Calculated properties

- amorphous Zr53Sr47 oxynitride with 17% N: r2SCAN+rVV10 (remark: a learned potential made the glass) harmonic vibrational heat capacity per unit mass at 100 K 0.201 J g⁻¹ K⁻¹, harmonic vibrational heat capacity per unit mass at 150 K 0.291 J g⁻¹ K⁻¹, harmonic vibrational heat capacity per unit mass at 200 K 0.356 J g⁻¹ K⁻¹, harmonic vibrational heat capacity per unit mass at 250 K 0.401 J g⁻¹ K⁻¹, harmonic vibrational heat capacity per unit mass at 300 K 0.433 J g⁻¹ K⁻¹, harmonic vibrational heat capacity per unit mass at 400 K 0.472 J g⁻¹ K⁻¹
- amorphous Ge28Se55Te17: r2SCAN+rVV10 (remark: a learned potential made the glass) harmonic vibrational heat capacity per unit mass at 500 K 0.286 J g⁻¹ K⁻¹, harmonic vibrational heat capacity per unit mass at 600 K 0.288 J g⁻¹ K⁻¹
- a-Si32.1B7.5O30.2N30.2: r2SCAN+rVV10 (remark: a learned potential made the glass; the cells have voids) harmonic vibrational heat capacity per unit mass at 100 K 0.212 J g⁻¹ K⁻¹, harmonic vibrational heat capacity per unit mass at 150 K 0.365 J g⁻¹ K⁻¹, harmonic vibrational heat capacity per unit mass at 200 K 0.504 J g⁻¹ K⁻¹, harmonic vibrational heat capacity per unit mass at 250 K 0.626 J g⁻¹ K⁻¹, harmonic vibrational heat capacity per unit mass at 300 K 0.730 J g⁻¹ K⁻¹, harmonic vibrational heat capacity per unit mass at 400 K 0.891 J g⁻¹ K⁻¹
- amorphous germanium-antimony-selenium (15 at.% Ge, 35 at.% Sb and 50 at.% Se): r2SCAN+rVV10 (remark: a learned potential made the glass) harmonic vibrational heat capacity per unit mass at 500 K 0.264 J g⁻¹ K⁻¹, harmonic vibrational heat capacity per unit mass at 600 K 0.265 J g⁻¹ K⁻¹
- amorphous phosphorus-tellurium-selenium (5 at.% P, 52 at.% Te and 43 at.% Se): r2SCAN+rVV10 (remark: a learned potential made the glass) harmonic vibrational heat capacity per unit mass at 100 K 0.192 J g⁻¹ K⁻¹, harmonic vibrational heat capacity per unit mass at 150 K 0.216 J g⁻¹ K⁻¹, harmonic vibrational heat capacity per unit mass at 200 K 0.227 J g⁻¹ K⁻¹, harmonic vibrational heat capacity per unit mass at 250 K 0.233 J g⁻¹ K⁻¹, harmonic vibrational heat capacity per unit mass at 300 K 0.236 J g⁻¹ K⁻¹, harmonic vibrational heat capacity per unit mass at 400 K 0.240 J g⁻¹ K⁻¹
- amorphous arsenic-tellurium-sulfur (40 at.% As, 25 at.% Te and 35 at.% S): r2SCAN+rVV10 (remark: a learned potential made the glass) harmonic vibrational heat capacity per unit mass at 500 K 0.333 J g⁻¹ K⁻¹, harmonic vibrational heat capacity per unit mass at 600 K 0.335 J g⁻¹ K⁻¹
- amorphous indium-germanium-tellurium-sulfur (7 at.% In, 9 at.% Ge, 72 at.% Te and 12 at.% S): r2SCAN+rVV10 (remark: a learned potential made the glass) harmonic vibrational heat capacity per unit mass at 100 K 0.177 J g⁻¹ K⁻¹, harmonic vibrational heat capacity per unit mass at 150 K 0.199 J g⁻¹ K⁻¹, harmonic vibrational heat capacity per unit mass at 200 K 0.209 J g⁻¹ K⁻¹, harmonic vibrational heat capacity per unit mass at 250 K 0.215 J g⁻¹ K⁻¹, harmonic vibrational heat capacity per unit mass at 300 K 0.218 J g⁻¹ K⁻¹, harmonic vibrational heat capacity per unit mass at 400 K 0.221 J g⁻¹ K⁻¹
- amorphous Al82La18 oxide: r2SCAN+rVV10 (remark: a learned potential made the glass) harmonic vibrational heat capacity per unit mass at 100 K 0.202 J g⁻¹ K⁻¹, harmonic vibrational heat capacity per unit mass at 150 K 0.329 J g⁻¹ K⁻¹, harmonic vibrational heat capacity per unit mass at 200 K 0.437 J g⁻¹ K⁻¹, harmonic vibrational heat capacity per unit mass at 250 K 0.525 J g⁻¹ K⁻¹, harmonic vibrational heat capacity per unit mass at 300 K 0.594 J g⁻¹ K⁻¹, harmonic vibrational heat capacity per unit mass at 400 K 0.688 J g⁻¹ K⁻¹